{"formula": "2H-aluminium nitride", "case": "O-on-N substitution neighboring the N vacancy (O_N–V_N)", "xc": "DFT-HSE06", "remark": "O_N–v_N(+4) may not be converged", "net spin moment (charge +4) [μB]": 0}
{"formula": "Ru2GdP2", "sg": "I4/mmm, No. 139", "case": "(101) facet, terminated by P over Ru", "xc": "DFT-r2SCAN", "moment within spheres of topmost atoms (Gd) [μB]": 7.06}